Computed values

With transition-state theory on optB88-vdW//r2SCAN+rVV10, we obtain for CF3COOH adsorbed on a-SiO2 with a surface OH coverage of 4.1 per nm² (A = 1.45 nm² per cell) (remark: not checked against measurements; one patch of a glass that a learned potential made; the slab has a lower form) an Arrhenius activation energy of molecular desorption at 250 °C of 1.01 eV, a log10(k_des/s⁻¹) for molecular desorption at 150 °C of 5.7, a log10(k_des/s⁻¹) for molecular desorption at 250 °C of 8.0, a log10(k_des/s⁻¹) for molecular desorption at 350 °C of 9.6 and a log10(k_des/s⁻¹) for molecular desorption at 450 °C of 10.7.
Calculations on HfCl4 adsorbed on a full inhibitor layer of pivalic acid (bound by tBuCOOH + NH2* → C5H9O2* + NH3; 3.4 per nm²), less one molecule per cell, on amorphous Si3N4 with 4.3 NH2 and 4.3 NH per nm² (1.16 nm² cell) with transition-state theory on ωB97M-V//r2SCAN+rVV10 (remark: not checked against measurements; one patch of a glass that a learned potential made; the slab has a lower form; with estimated vibrations) yield an Arrhenius activation energy of molecular desorption at 250 °C of 1.71 eV, a log10(k_des/s⁻¹) for molecular desorption at 150 °C of -1.6, a log10(k_des/s⁻¹) for molecular desorption at 250 °C of 2.3 and a log10(k_des/s⁻¹) for molecular desorption at 350 °C of 5.0.
Calculations on Mo(CO)6 adsorbed on a full inhibitor layer of isopropanol (bound by iPrOH + OH* → C3H7O* + H2O; 3.6 per nm²), less one molecule per cell, on a-Al2O3 with a surface OH coverage of 7.2 per nm² (A = 1.11 nm² per cell) with transition-state theory on r2SCAN+rVV10 (remark: not checked against measurements; one patch of a glass that a learned potential made; the slab has a lower form; with estimated vibrations) yield an Arrhenius activation energy of molecular desorption at 250 °C of 0.58 eV, a log10(A_des / s⁻¹) for molecular desorption at 250 °C of 16.4, a log10(k_des/s⁻¹) for molecular desorption at 150 °C of 9.4, a log10(k_des/s⁻¹) for molecular desorption at 250 °C of 10.8 and a log10(k_des/s⁻¹) for molecular desorption at 350 °C of 11.7.
With transition-state theory on optB88-vdW//r2SCAN+rVV10, we obtain for MoCl5 adsorbed on a full inhibitor layer of 2,2,6,6-tetramethyl-3,5-heptanedione (enol) (bound by Hthd → C11H19O2* + ½ H2; 1.3 per nm²) on clean (110) facet of W (A = 1.48 nm² per cell) (remark: not checked against measurements; with estimated vibrations) an Arrhenius activation energy of molecular desorption at 400 °C of 2.48 eV, a log10(k_des/s⁻¹) for molecular desorption at 250 °C of -5.3, a log10(k_des/s⁻¹) for molecular desorption at 400 °C of 0.1 and a log10(k_des/s⁻¹) for molecular desorption at 550 °C of 3.5.
Calculations on tetrakis(dimethylamido)hafnium adsorbed on a full inhibitor layer of (diethylamino)trimethylsilane (bound by SiMe3(NEt2) + H* → SiC3H9* + C4H11N; 2.5 per nm²), less one molecule per cell, on a-HfO2 with a surface OH coverage of 6.7 per nm² (A = 1.19 nm² per cell) with transition-state theory on HSE06-D3(BJ)//r2SCAN+rVV10 (remark: not checked against measurements; one patch of a glass that a learned potential made; with estimated vibrations) yield an Arrhenius activation energy of molecular desorption at 250 °C of 1.14 eV, a log10(k_des/s⁻¹) for molecular desorption at 150 °C of 5.5, a log10(k_des/s⁻¹) for molecular desorption at 250 °C of 8.1 and a log10(k_des/s⁻¹) for molecular desorption at 350 °C of 9.9.
With transition-state theory on optB88-vdW//r2SCAN+rVV10, we obtain for tetrakis(dimethylamido)hafnium adsorbed on a full inhibitor layer of 1,3-dimethylimidazol-2-ylidene (bound by IMe → C5H7N2* + ½ H2; 3.8 per nm²), less one molecule per cell, on clean (0001) facet of Ru (A = 1.57 nm² per cell) (remark: not checked against measurements; with estimated vibrations) an Arrhenius activation energy of molecular desorption at 250 °C of 1.11 eV, a log10(k_des/s⁻¹) for molecular desorption at 150 °C of 5.9, a log10(k_des/s⁻¹) for molecular desorption at 250 °C of 8.4 and a log10(k_des/s⁻¹) for molecular desorption at 350 °C of 10.1.
Calculations on MoOCl4 adsorbed on a full inhibitor layer of bis(dimethylamino)dimethylsilane (bound by SiMe2(NMe2)2 → SiC6H17N2* + ½ H2; 2.0 per nm²), less one molecule per cell, on clean (110) facet of Mo (A = 1.54 nm² per cell) with transition-state theory on rev-vdW-DF2//r2SCAN+rVV10 (remark: not checked against measurements; with estimated vibrations) yield an Arrhenius activation energy of molecular desorption at 400 °C of 5.86 eV, a log10(k_des/s⁻¹) for molecular desorption at 250 °C of -38.9, a log10(k_des/s⁻¹) for molecular desorption at 400 °C of -26.3 and a log10(k_des/s⁻¹) for molecular desorption at 550 °C of -18.3.
With transition-state theory on optB88-vdW//r2SCAN+rVV10, we obtain for tetrakis(dimethylamido)hafnium adsorbed on a full inhibitor layer of trichloro(propyl)silane (bound by Si(nPr)Cl3 → SiC3H7Cl2* + Cl*; 2.0 per nm²), less one molecule per cell, on clean (111) facet of Cu (A = 1.48 nm² per cell) (remark: not checked against measurements; with estimated vibrations) an Arrhenius activation energy of molecular desorption at 250 °C of 1.43 eV, a log10(k_des/s⁻¹) for molecular desorption at 150 °C of 2.1, a log10(k_des/s⁻¹) for molecular desorption at 250 °C of 5.3 and a log10(k_des/s⁻¹) for molecular desorption at 350 °C of 7.5.
With transition-state theory on HSE06-D3(BJ)//r2SCAN+rVV10, we obtain for bis(ethylcyclopentadienyl)ruthenium adsorbed on a full inhibitor layer of bis(dimethylamino)dimethylsilane (bound by SiMe2(NMe2)2 + H* → SiC4H12N* + C2H7N; 2.0 per nm²), less one molecule per cell, on a-TiO2 with a surface OH coverage of 4.1 per nm² (A = 1.46 nm² per cell) (remark: not checked against measurements; one patch of a glass that a learned potential made; with estimated vibrations) an Arrhenius activation energy of molecular desorption at 250 °C of 1.05 eV, a log10(k_des/s⁻¹) for molecular desorption at 150 °C of 5.7, a log10(k_des/s⁻¹) for molecular desorption at 250 °C of 8.1 and a log10(k_des/s⁻¹) for molecular desorption at 350 °C of 9.7.
Calculations on bis(cyclopentadienyl)ruthenium adsorbed on a full inhibitor layer of aniline (bound by aniline → C6H6N* + ½ H2; 4.5 per nm²), less one molecule per cell, on bare TiN(100) (1.78 nm² cell) with transition-state theory on r2SCAN+rVV10 (remark: not checked against measurements; with estimated vibrations) yield an Arrhenius activation energy of molecular desorption at 250 °C of 1.24 eV, a log10(A_des / s⁻¹) for molecular desorption at 250 °C of 16.3, a log10(k_des/s⁻¹) for molecular desorption at 150 °C of 1.5, a log10(k_des/s⁻¹) for molecular desorption at 250 °C of 4.3 and a log10(k_des/s⁻¹) for molecular desorption at 350 °C of 6.2.